SevenNet-l3i5 (machine-learned potential) predicts that orthorhombic SnCd2PbTe4 (Pmmm, orthorhombic) has a heat of formation of -0.3 eV/atom.